{"formula": "BiPOS2", "sg": "P4/nmm, no. 129", "xc": "BEEF-vdW", "remark": "doubtful: the gap is so narrow that the bands may be inverted", "hole mass (harmonic mean over directions) [m_e]": 0.071}
{"formula": "BeCu2SiS4", "sg": "Aem2", "xc": "PET-OMAD-S (machine-learned potential)", "transverse speed of sound in a polycrystal [km/s]": 3.357, "elastic Debye temperature [K]": 440.7}
{"formula": "Co3Pd5", "sg": "P4/mmm, no. 123", "case": "-1.5% biaxial strain in the (001) plane", "xc": "DFT (LDA)", "magnetic moment [μB per atom]": 0.9}
{"formula": "Sn4HgSe5", "sg": "I4/mmm, no. 139", "xc": "DFT (PBEsol)", "volume [Å³ per atom]": 26}